r2SCAN+rVV10 with HSE06 band edges run on γ-Sr2GeSe4, Ni-for-Ge substitution, defect formation energy minimized over growth conditions finished: formation energy with Fermi level in mid gap = 1.79 eV